Formula & Space group & Case & Method & Remark & Result \\
\hline
amorphous Si3N4 with 4.3 NH2 and 4.3 NH per nm² & - & reaction N-H* + Ru(EtCp)(NC4H4) → N-Ru(NC4H4)* + EtCpH (Ru(EtCp)(NC4H4) = (ethylcyclopentadienyl)(pyrrolyl)ruthenium), 1.16 nm² cell & rev-vdW-DF2//r2SCAN+rVV10 & not checked against measurements; its edge-sharing tetrahedra may be unusually reactive; one patch of a glass that a learned potential made; the slab has a lower form & reaction energy to the adsorbed products, relative to the separated reactants 0.84 eV \\
P21/c Hf$_{0.5}$Zr$_{0.5}$O$_2$ with 3.12% of the cations replaced by Be, charge-balanced by O vacancies at 1.56% site concentration & - & ε$_{xx}$ = ε$_{yy}$ = -2% referred to the polar phase's (001) plane, this phase's own lowest-energy orientation, one SQS realization, Zr$_{16}$Hf$_{15}$BeO$_{63}$ & DFT-r2SCAN & not checked against measurements & smallest pseudocubic lattice constant 4.948 angstrom; intermediate axis length of the pseudocubic unit cell 5.156 angstrom; max(a$_{pc}$, b$_{pc}$, c$_{pc}$) 5.378 angstrom \\
amorphous HfO$_2$ surface with OH at an areal density of 6.7 nm⁻² & - & surface O atom (bonded to H and Hf, and to Hf of the adsorbate; 0.1 Å above the adsorbate-free surface's top heavy atom) beside reacted HfCp(NMe2)3 (split into C9H17HfN2 (on O) and C2H7N (with H from the slab, with no bond to the surface)), areal coverage of 0.84 per square nanometer & r2SCAN on r2SCAN+rVV10 geometries & one small patch, and a learned potential made the glass; other products may be lower & ground-state q$_{Bader}$(O) -1.30 e; q$_{Bader}$(O) with the core hole (hole charge included) -0.80 e \\
otherwise H-saturated Si(001)(2×1) & - & reaction AsH2* + H* → AsH* + H2(g) (elimination from an adsorbed fragment; the group's H leaves with the other site's H) at neighbouring atoms of two dimers in one row (Si-AsH2 and Si-H), lateral cell area of 2.36 nm² & HSE06-D3(BJ)//r2SCAN+rVV10 & not checked against measurements; its electronic state is in doubt; the path's product lies well above the lowest & net reaction energy to the desorbed, separated products 2.11 eV; E$_{des}$ of the gaseous product 0.06 eV \\
bare Ru(0001) & - & MoCl5 adsorbed on a full inhibitor layer of butylphosphonic acid (bound by BuPO3H2 → PC4H10O3* + ½ H2; 5.7 per nm²), 1.57 nm² cell & transition-state theory on optB88-vdW//r2SCAN+rVV10 & not checked against measurements; each molecule is taken to wait as the bound ion; the adsorbed precursor is ionized, so this holds only at about one per cell; the reference layer relaxed to a lower form; with estimated vibrations & Arrhenius parameter E$_a$ of molecular desorption at 400 °C 1.66 eV; log10 of the rate coefficient for molecular desorption in s⁻¹ at 250 °C 0.8; log10 of the rate coefficient for molecular desorption in s⁻¹ at 400 °C 4.4; log10 of the rate coefficient for molecular desorption in s⁻¹ at 550 °C 6.6 \\
scission of surface-bound CH$_3$N(CH)NH$_2$ into surface-bound CH$_3$NCH and NH$_2$ on Rh(111) & - & - & rev-vdW-DF2 & not checked against measurements & energy of reaction with all species adsorbed separately -1.30 eV \\
amorphous InGaZnO$_4$ surface with OH at an areal density of 6.9 nm⁻² & - & C atom (in CH3O; bonded to 3 H and O) of reacted MeOH (split into CH3O (on Ga) and H (on O)), areal coverage of 0.86 per square nanometer & r2SCAN ΔSCF on r2SCAN+rVV10 geometries & not checked against measurements; one small patch, and a learned potential made the glass; the surface is metastable, as it has a lower form; other products may be lower & C 1s BE shift referenced to C with 3 H and one O as bonded neighbours in methanol vapour -1.49 eV; initial-state part of the C 1s shift (relative to C bonded to 3 H and O in gaseous MeOH) -0.12 eV; final-state (screening) part of the C 1s shift (relative to C bonded to 3 H and O in gaseous MeOH) -1.37 eV \\
gas-phase dissociative ionization e⁻ + GaCl2(StBu) → GaCl(StBu) + Cl⁺ + 2 e⁻ & - & - & r2SCAN-D4//ωB97X-D3(BJ) & not checked against measurements & thermodynamic energy threshold E$_{thr}$ at 0 K 17.19 eV \\
4H-silicon carbide & P6$_3$mc & substitutional tungsten on the silicon site, 4H polytype, charge 0, spin 1, on the quasi-cubic site of Si, about C3v symmetry, nucleus: C with 4 Si at 1.88 to 1.89 Å, 4.34 Å from the atom with the most spin, mean of 6 alike & DFT-HSE06 & - & principal ¹³C hyperfine coupling constant of smallest magnitude 1.73 MHz; ¹³C hyperfine tensor eigenvalue with the second-largest absolute value 1.85 MHz; ¹³C hyperfine tensor eigenvalue with the largest absolute value 2.79 MHz; core spin-polarisation contribution to the ¹³C Fermi contact term -0.13 MHz \\
N dopant at the O site of amorphous In-Ga-O with cation ratio In:Ga = 1:5 & - & at an O site with original Ga–O bond lengths of 1.87, 1.91 and 1.92 Å & DFT-r2SCAN & a learned potential made the glass; not checked against measurements, and a related check on crystals missed; a single hole may be bound too weakly; one site in one model & transition level ε(0/+1) measured down from the CBM 0.64 eV; transition level ε(−1/0) measured down from the CBM 0.34 eV; transition level ε(0/+1) measured from the VBM 1.43 eV; transition level ε(−1/0) measured from the VBM 1.73 eV \\
hydroxylated monoclinic ZrO$_2$($\bar{1}$11) surface (4.5 bridging OH/nm²) & - & surface Zr atom (bonded to 6 O, and to N of the adsorbate; 1.5 Å below the adsorbate-free surface's top heavy atom; one of 2 alike) beside the adsorbed product of the step O-H* + Zr(NMe2)4 → O-Zr(NMe2)3* + HNMe2, areal coverage of 0.75 per square nanometer & HSE06 ΔSCF on r2SCAN+rVV10 geometries & its lab check passed, but had no case like this; its calibration, in a metal, may not carry over; the product may have lower forms; less sure for a transition metal in a compound & Zr 3d5/2 XPS binding energy referred to the vacuum level of the surface before adsorption and calibrated to a single measured peak 186.06 eV \\
a-SiO$_2$ slab with 4.1 surface OH per nm² & - & reaction O-H* + RuO4 → O-RuO3(OH)* at a full inhibitor layer of 2,2,6,6-tetramethyl-3,5-heptanedione (enol) (bound by Hthd + OH* → C11H19O2* + H2O; 1.4 per nm²), less one molecule per cell,, 1.45 nm² surface unit cell, gas-phase pressure of 10 Pa & transition-state theory on r2SCAN+rVV10 & not checked against measurements; one patch of a glass that a learned potential made; the product can fall back, so it assumes a further step that takes 1 s; the slab has a lower form; with estimated vibrations & log10(r$_{net}$ / s⁻¹) per site at 150 °C, competing reactions neglected -18.8; log10(r$_{net}$ / s⁻¹) per site at 250 °C, competing reactions neglected -17.5; log10(r$_{net}$ / s⁻¹) per site at 350 °C, competing reactions neglected -16.7 \\
single Sn atom on freestanding 1H-MoSe$_2$ monolayer with two adjacent Se column vacancies (four Se atoms missing) & - & - & rev-vdW-DF2 on r2SCAN+rVV10 geometries & the same calculation in r2SCAN+rVV10 missed its lab check & binding energy at the global-minimum site with respect to the free atom, positive if bound 3.81 eV; relative energy of the permeation transition state (reference: isolated atom) -2.46 eV; energy of the most strongly bound site measured from the adatom state on the pristine sheet -2.70 eV; ΔE$_{TS}$ for passing through the sheet (ref. adatom on pristine sheet) -1.35 eV \\
the gas-phase dissociation AlCl2(OSiH3)⁻ → AlCl2⁻ + SiH3O & - & - & ωB97M-V//ωB97X-D3(BJ) & not checked against measurements & D(0 K) 4.30 eV \\
wurtzite ZnO & P63mc & N on O's site next to a vacancy of Zn, charge +1, spin 1, about C1 symmetry, nucleus: Zn with 3 O at 1.93 to 1.96 Å and 1 N at 2.19 Å, 2.19 Å from the atom with the most spin & r2SCAN on HSE06 geometries & the isotropic part lacks core polarization & isotropic hyperfine coupling constant of ⁶⁷Zn 18.0 MHz; ⁶⁷Zn anisotropic hyperfine constant b (A∥ = a + 2b) 2.63 MHz \\
In adatom on a free-standing 1H-WSe$_2$ monolayer with a nearest-neighbour Se divacancy in the top layer & - & adsorption geometry, approach from the underside & r2SCAN+rVV10 & this method missed its lab check & out-of-plane position relative to the sheet centre plane -3.91 angstrom \\